Formula, Space group, Case, Theory, Remark, Result
Al4WC5, "R-3m, rhombohedral", lattice fixed to that of Zr4WC5, DFT-PBEsol, -, mean distance to the nearest neighbour 2.161 Å; mean distance from the Al site to its 6 nearest neighbours 2.349 Å
Ti6AlSiC4, "P-6m2, hexagonal", -, DFT-PBEsol, doubtful: it includes the strain energy of another functional's geometry, energy of formation -0.9 eV/atom
Cd5Se4Te, I-4m2, -, DFT-PBEsol, without LO-TO splitting, top optical phonon 191 cm-1
CuInSn2O6, "R3, rhombohedral", -, DFT-PBE, -, density 6.558 g/cm³; mean distance to the nearest neighbour 2.065 Å; lattice constant a 5.472 Å; lattice constant c 14.99 Å; mean distance from the In site to its 6 nearest neighbours 2.246 Å
ordered Ge0.25Si0.75O2, "C2/m, monoclinic", -, rigid-ion Morse (force field), -, volume 9 Å³/atom
CsCl-type PtAl, -, -, TPSS, -, density of states within about 0.2 eV of the Fermi level 0.334 states/eV per atom; mean Fermi velocity 9.474 10⁵ m/s; energy relative to the P213 structure 100.6 meV/atom
WMoSe3Te, -, sheet, DFT-PBEsol, -, lattice constant a 3.321 Å; lattice constant b 5.746 Å; mean distance to the nearest neighbour 2.549 Å; height between the outermost atoms 3.545 Å; shortest distance from Mo to its first shell of neighbours 2.517 Å; longest distance from Mo to its first shell of neighbours 2.690 Å
YSc2Ga2N5, "R3m, rhombohedral", -, rSCAN, doubtful: it includes the strain energy of another functional's geometry, energy of formation -1.3 eV/atom